Simulation summary

## monoclinic hafnium oxide, S_O-H_i complex, 3-fold Hf-coordinated O site, mean distance 2.08 Å, total magnetic moment 1 μB for q = +2 and 0 μB for q = +1
HISS results
remark: it has rearranged away from the named sites; one charge is never the lowest (negative U); the host also self-traps holes; such values missed their lab check
vertical photoluminescence energy for hole capture at charge +1: 0.62 eV
vertical absorption energy for exciting a valence band electron to the defect at charge +2: 3.42 eV